Calculated properties

Within r²SCAN + T-matrix and Boltzmann transport, Zr$_{Al}$ in 2H-AlN (neutral, 1 unpaired electron, 1e20 defects/cm³) (remark: this method missed its lab check; leaves out scattering by the defect's spin or reorientation; the change in the bonds probably reaches beyond the atoms calculated; the force constants are rough) is found to have a lattice thermal conductivity perpendicular to the c axis at 300 K of 84.4 W/m-K and a lattice thermal conductivity along the c axis at 300 K of 99.1 W/m-K.
Pb on Si's site in diamond cubic Si (space group Fd-3m) (neutral) was studied in PBEsol (partly with r²SCAN force constants) + T-matrix and Boltzmann transport (remark: the same calculation in r2SCAN missed its lab check; rough, as it's largely extrapolated to long waves), where its κ$_{lat}$(300 K) at a defect concentration of 1×10²¹ cm⁻³ equals 14.9 W/m-K.
Within HSE06 (partly with r²SCAN force constants) + T-matrix and Boltzmann transport, In on Si's site in 3C-SiC (space group F-43m) (charge -1, no free-carrier scattering) (remark: the same calculation in r2SCAN missed its lab check on dopants that give free carriers; the defect's scattering is probably a little low; may not be converged in the phonon mesh; from a small supercell, whose images affect the defect strongly) is found to have a κ$_{ph}$ (T = 300 K, n$_{def}$ = 1 × 10¹⁷ cm⁻³) of 535 W/m-K, a lattice thermal conductivity κ$_{L}$ (300 K, 1e18 defects/cm³) of 502 W/m-K, a lattice thermal conductivity at 300 K for a defect concentration of 1 × 10¹⁹ cm⁻³ of 399 W/m-K and a phonon thermal conductivity at 300 K and a defect density of 1 × 10²⁰ cm⁻³ of 215 W/m-K.
Within r²SCAN + T-matrix and Boltzmann transport, I$_{C}$ in diamond (C) (charge +1, no free-carrier scattering) (remark: this method missed its lab check on dopants that give free carriers) is found to have a κ$_{ph}$ (T = 300 K, n$_{def}$ = 1 × 10¹⁷ cm⁻³) of 2300 W/m-K, a lattice thermal conductivity κ$_{L}$ (300 K, 1e18 defects/cm³) of 2070 W/m-K, a lattice thermal conductivity at 300 K for a defect concentration of 1 × 10¹⁹ cm⁻³ of 1230 W/m-K and a phonon thermal conductivity at 300 K and a defect density of 1 × 10²⁰ cm⁻³ of 347 W/m-K.
Ti on Ga's site in ZnInGaO4 (space group R3m) (ordered model, charge +1, no free-carrier scattering, 1e20 defects/cm³, averaged over directions) was studied in r²SCAN + T-matrix and Boltzmann transport (remark: this method missed its lab check on dopants that give free carriers; the defect's scattering is probably a little low; the real, disordered material conducts heat much less well), where its κ$_{L}$ (300 K, boundary MFP 20 nm) equals 5.58 W/m-K, its κ$_{L}$ (300 K, boundary MFP 100 nm) equals 10.1 W/m-K and its κ$_{L}$ (300 K, boundary MFP 1000 nm) equals 17.1 W/m-K.
N$_{As}$ in ZB InAs (neutral, 1e20 defects/cm³) was studied in HSE06 (partly with r²SCAN force constants) + T-matrix and Boltzmann transport (remark: the same calculation in r2SCAN missed its lab check), where its κ$_{lat}$ at 300 K with the defects modeled as pure mass disorder equals 24.4 W/m-K and its κ$_{lat}$ at 300 K with the defect modeled as a pure force-constant perturbation equals 22.1 W/m-K.
Within HSE06 (partly with r²SCAN force constants) + T-matrix and Boltzmann transport, Ge on Sb's site in AlSb (space group F-43m) (charge -1, no free-carrier scattering) (remark: the same calculation in r2SCAN missed its lab check on dopants that give free carriers; the defect's scattering is probably a little low) is found to have a κ$_{ph}$ (T = 300 K, n$_{def}$ = 1 × 10¹⁷ cm⁻³) of 68.5 W/m-K, a lattice thermal conductivity κ$_{L}$ (300 K, 1e18 defects/cm³) of 68.0 W/m-K, a lattice thermal conductivity at 300 K for a defect concentration of 1 × 10¹⁹ cm⁻³ of 63.3 W/m-K, a phonon thermal conductivity at 300 K and a defect density of 1 × 10²⁰ cm⁻³ of 45.1 W/m-K and a κ$_{lat}$(300 K) at a defect concentration of 1×10²¹ cm⁻³ of 20.8 W/m-K.
Within HSE06 (partly with r²SCAN force constants) + T-matrix and Boltzmann transport, In on B's site in zinc-blende BP (space group F-43m) (neutral) (remark: the same calculation in r2SCAN missed its lab check; rough, as it's largely extrapolated to long waves; from a small supercell, whose images affect the defect strongly) is found to have a κ$_{lat}$(300 K) at a defect concentration of 1×10²¹ cm⁻³ of 40.9 W/m-K.
Within PBEsol (partly with r²SCAN force constants) + T-matrix and Boltzmann transport, Na$_{Ga}$ in α-Ga$_{2}$O$_{3}$ (space group #167) (charge -2, no free-carrier scattering, 1e20 defects/cm³, averaged over directions) (remark: the same calculation in r2SCAN missed its lab check on dopants that give free carriers; the defect's scattering is probably a little low) is found to have a κ$_{lat}$ at 300 K with the defect modeled as a pure force-constant perturbation of 14.0 W/m-K.
Within r²SCAN + T-matrix and Boltzmann transport, C$_{O}$ in alpha-Al$_{2}$O$_{3}$ (space group #167) (charge +4, C relaxed off the site, like an interstitial beside a vacancy, no free-carrier scattering, 1e20 defects/cm³) (remark: this method missed its lab check on dopants that give free carriers; the defect's scattering is probably a little low) is found to have a lattice thermal conductivity perpendicular to the c axis at 300 K of 25.3 W/m-K and a lattice thermal conductivity along the c axis at 300 K of 26.3 W/m-K.
Pd$_{In}$ in bixbyite In$_{2}$O$_{3}$ (S6-symmetric In site, charge +1, no free-carrier scattering, 1e20 defects/cm³) was studied in PBEsol (partly with r²SCAN force constants) + T-matrix and Boltzmann transport (remark: the same calculation in r2SCAN missed its lab check on dopants that give free carriers; the defect's scattering is probably a little low), where its κ$_{lat}$ at 300 K with the defect modeled as a pure force-constant perturbation equals 12.1 W/m-K.
Within r²SCAN + T-matrix and Boltzmann transport, Ca$_{In}$ in zinc-blende InP (charge -1, no free-carrier scattering) (remark: this method missed its lab check on dopants that give free carriers; the defect's scattering is probably a little low) is found to have a κ$_{ph}$ (T = 300 K, n$_{def}$ = 1 × 10¹⁷ cm⁻³) of 63.8 W/m-K, a lattice thermal conductivity κ$_{L}$ (300 K, 1e18 defects/cm³) of 60.1 W/m-K, a lattice thermal conductivity at 300 K for a defect concentration of 1 × 10¹⁹ cm⁻³ of 43.6 W/m-K, a phonon thermal conductivity at 300 K and a defect density of 1 × 10²⁰ cm⁻³ of 22.1 W/m-K and a κ$_{lat}$(300 K) at a defect concentration of 1×10²¹ cm⁻³ of 8.65 W/m-K.
Within PBEsol (partly with r²SCAN force constants) + T-matrix and Boltzmann transport, Zn$_{i}$ in Ge-I (neutral) (remark: the same calculation in r2SCAN missed its lab check; from a small supercell, whose images affect the defect strongly; the host's gap nearly or wholly closes in this functional; sensitive to a small gap between the defect's levels) is found to have a κ$_{ph}$ (T = 300 K, n$_{def}$ = 1 × 10¹⁷ cm⁻³) of 49.9 W/m-K, a lattice thermal conductivity κ$_{L}$ (300 K, 1e18 defects/cm³) of 49.3 W/m-K, a lattice thermal conductivity at 300 K for a defect concentration of 1 × 10¹⁹ cm⁻³ of 45.2 W/m-K, a phonon thermal conductivity at 300 K and a defect density of 1 × 10²⁰ cm⁻³ of 31.5 W/m-K and a κ$_{lat}$(300 K) at a defect concentration of 1×10²¹ cm⁻³ of 14.1 W/m-K.
Within r²SCAN + T-matrix and Boltzmann transport, H$_{i}$ in wurtzite BeO (charge +1, no free-carrier scattering, 1e20 defects/cm³, averaged over directions) (remark: this method missed its lab check on dopants that give free carriers; the defect's scattering is probably a little low; rough, as an atom is too loosely held to be harmonic) is found to have a phonon thermal conductivity at 300 K including only the defect's force-constant perturbation and not its mass of 162 W/m-K.
Within PBEsol (partly with r²SCAN force constants) + T-matrix and Boltzmann transport, Ti$_{Mg}$ in magnesium oxide (MgO) (space group #225) (charge +2, no free-carrier scattering, 1e20 defects/cm³) (remark: the same calculation in r2SCAN missed its lab check on dopants that give free carriers) is found to have a κ$_{lat}$ at 300 K with the defects modeled as pure mass disorder of 48.6 W/m-K.
Si$_{i}$ in wurtzite GaN (charge +4, no free-carrier scattering, 1e20 defects/cm³) was studied in PBEsol (partly with r²SCAN force constants) + T-matrix and Boltzmann transport (remark: the same calculation in r2SCAN missed its lab check on dopants that give free carriers; the defect's scattering is probably a little low), where its lattice thermal conductivity perpendicular to the c axis at 300 K equals 83.2 W/m-K and its lattice thermal conductivity along the c axis at 300 K equals 69.1 W/m-K.